- an As vacancy near the interface of Al2O3 on cation-terminated In0.5Ga0.5As(001), 7.9 Å into the In0.5Ga0.5As from interface 1, the upper cation-terminated (001) face of In0.5Ga0.5As against Al2O3, at a site bonded to 2 Ga + 2 In: r2SCAN meta-GGA (remark: one site in one model; shallow levels aren't counted) thermodynamically stable charge state for all Fermi levels in the In0.5Ga0.5As gap 1 e
- As vacancy near the pseudomorphic In0.5Al0.5As/In0.5Ga0.5As(001) interface, 6.6 Å into the In0.5Ga0.5As from interface 1, at a site bonded to 2 Ga + 2 In: HSE06 hybrid DFT (remark: one site in one model; shallow levels aren't counted) thermodynamically stable charge state for all Fermi levels in the In0.5Ga0.5As gap 1 e